Calculated properties

Compound; Space group; Case; Theory; Remark; Result
SrGe2IBr5; Cm; -; DFT-LDA; -; harmonic mean of the directional hole effective masses 1.971 mₑ
SrGaNbO5; C2/c; -; DFT (PBEsol); -; "harmonic mean of the directional hole effective masses 2.578 mₑ; median ħω of optical transitions 7.014 eV"
LiCu3Cl4; I-42m; -; GFN1-xTB (tight binding); doubtful; harmonic mean of the directional hole effective masses 3.565 mₑ
GeSSe; P2_1/c; -; DFT-LDA; doubtful; harmonic mean of the directional hole effective masses 0.698 mₑ
RhTeBr; C2/m; two-dimensional crystal, 3 layers; r2SCAN+D3(BJ)-ATM; -; harmonic mean of the directional hole effective masses 1.888 mₑ
PbBrI; P-62m; -; r2SCAN-L; -; harmonic mean of the directional hole effective masses 0.816 mₑ
Sr5CaO6; C2/m; -; DFT (PBEsol); -; "harmonic mean of the directional hole effective masses 0.822 mₑ; VRH shear modulus G 61.53 GPa; E_Hill 152.2 GPa; ν (Hill average) 0.237; aggregate compressional wave velocity V_P 6.041 km/s"
Tl2TeCl4IBr; I4; -; r2SCAN meta-GGA; -; "harmonic mean of the directional hole effective masses 1.465 mₑ; alloy formation enthalpy from the I4/m parent compounds Tl2TeCl4I2 and Tl2TeCl4Br2 3.735 meV/atom"
SrTe3; P-42_1m; -; r2SCAN meta-GGA; -; "harmonic mean of the directional hole effective masses 0.867 mₑ; VRH shear modulus G 17.71 GPa; E_Hill 44.38 GPa; elastic stiffness c11 49.45 GPa; elastic stiffness c12 30.60 GPa"
Rh2P2SeS; P21; -; mBJ; doubtful; harmonic mean of the directional hole effective masses 0.481 mₑ
ordered CuSbSe0.25S0.75Te; Pm; -; rev-vdW-DF2; doubtful: the gap is so narrow that the bands may be inverted; harmonic mean of the directional hole effective masses 0.155 mₑ
Rb2AgAuH6; I4/mmm; -; DFT (PBEsol); -; "harmonic mean of the directional hole effective masses 0.314 mₑ; VRH shear modulus G 11.92 GPa; E_Hill 29.13 GPa; elastic stiffness c11 33.95 GPa; elastic stiffness c12 4.07 GPa"
Hg2ZnS3; Cmc2_1; -; WC; doubtful: the gap is so narrow that the bands may be inverted; harmonic mean of the directional hole effective masses 0.102 mₑ
Sc6AlN7; C2/m; -; r2SCAN+D3(BJ); -; harmonic mean of the directional hole effective masses 0.375 mₑ
HBiSe2O6; Cmc2_1; -; HSE12; doubtful; harmonic mean of the directional hole effective masses 3.836 mₑ
ordered SnS1.5Se0.5; Cm; two-dimensional crystal, 1 layer; r2SCAN+D3(BJ); -; harmonic mean of the directional hole effective masses 0.473 mₑ